Calculated properties

compound  symmetry  case  method  remark  E$_{form}$ [eV]
Ge$_{2}$SiN$_{4}$  #122  neutral Si vacancy defect, supercell size: 28 atoms, reference: pure elements  DFT-LDA  doubtful: it includes the strain energy of another functional's geometry  11.33
LaMn$_{2}$Si$_{2}$  #139  neutral antisite Si on the Mn sublattice, supercell size: 25 atoms, reference: pure elements  PET-OMat-S (machine-learned potential)  -  0.59